First-principles data

low-density amorphous InGaZnO4 (5.24 g/cm³), O atom (bonded to 3 In and 1 Ga; 3.11 Å from the defect) at an O vacancy holding one H (charge +1; as H on metal; the missing O was bonded to 2 In and 1 Ga; nearest metals In at 2.0 Å, Ga at 2.0 Å, In at 2.1 Å, Ga at 3.0 Å and In at 3.5 Å) by LAK on r²SCAN geometries (remark: such values missed their lab check; a learned potential made the glass) => quadrupole coupling C_Q of ¹⁷O 3.41 MHz